DFT results

crystal	symmetry	method	remark	ΔE (vs. I4/mcm phase) [meV atom⁻¹]
1T-SnSe2	P-3m1	hybrid DFT (HSE06)	doubtful: it includes the strain energy of another functional's geometry	-189.2
InAlTe2	Pnma	DFT-LDA	-	74.85
Ca2Ag	Pnma	r2SCAN-L	doubtful: it includes the strain energy of another functional's geometry	21.57
hexagonal Zr2Si	P63/mmc, no. 194	HISS	doubtful: it includes the strain energy of another functional's geometry	249.7
orthorhombic AlInS2	Ima2, no. 46	PET-OMAD-S (machine-learned potential)	doubtful: it includes the strain energy of another functional's geometry	66.07
tetragonal CuAl2	I4/mmm, no. 139	PBEsol+D3(BJ)	doubtful: it includes the strain energy of another functional's geometry	76.82